{"formula": "BiTiRuO6", "sg": "P312, no. 149", "xc": "r2SCAN meta-GGA", "vibrational free energy (50 K) [meV/atom]": 63, "vibrational free energy (100 K) [meV/atom]": 61, "vibrational free energy (200 K) [meV/atom]": 51, "vibrational free energy (298 K) [meV/atom]": 33, "vibrational free energy (600 K) [meV/atom]": -59, "vibrational free energy (1000 K) [meV/atom]": -236}
{"formula": "ordered Hf0.25Zr0.75O2", "sg": "P1, no. 1", "xc": "r2SCAN meta-GGA", "vibrational free energy (50 K) [meV/atom]": 69, "vibrational free energy (100 K) [meV/atom]": 68, "vibrational free energy (200 K) [meV/atom]": 61, "vibrational free energy (298 K) [meV/atom]": 46, "vibrational free energy (600 K) [meV/atom]": -34, "vibrational free energy (1000 K) [meV/atom]": -195}
{"formula": "Mn3In2Cl8", "sg": "C2/m, no. 12", "xc": "r2SCAN+U+rVV10", "vibrational free energy (50 K) [meV/atom]": 24, "vibrational free energy (100 K) [meV/atom]": 18, "vibrational free energy (200 K) [meV/atom]": -8, "vibrational free energy (298 K) [meV/atom]": -44, "vibrational free energy (600 K) [meV/atom]": -201, "vibrational free energy (1000 K) [meV/atom]": -467}
{"formula": "full-Heusler Fe2TiSn", "xc": "r2SCAN meta-GGA", "vibrational free energy (50 K) [meV/atom]": 35, "vibrational free energy (100 K) [meV/atom]": 33, "vibrational free energy (200 K) [meV/atom]": 18, "vibrational free energy (298 K) [meV/atom]": -8, "vibrational free energy (600 K) [meV/atom]": -128, "vibrational free energy (1000 K) [meV/atom]": -348}